{"formula": "amorphous SiO2 with a surface OH density of 4.1 nm⁻²", "case": "band of the symmetric C-H stretch of CH3 bonded to N (2 modes per cell) at the reacting site before the step (O)2Hf(NEtMe)2* + H2O → (O)2Hf(NEtMe)(OH)* + HNEtMe (earlier: Hf(NEtMe)4 binds at O-H and loses NEtMe as HNEtMe, then the grafted group loses NEtMe as HNEtMe to another O-H), 1.5 nm² cell", "xc": "PBEsol", "remark": "not checked against measurements; one small patch, and a learned potential made the glass", "absolute IR intensity A per cell (E-field perpendicular to the surface) [km/mol]": 130}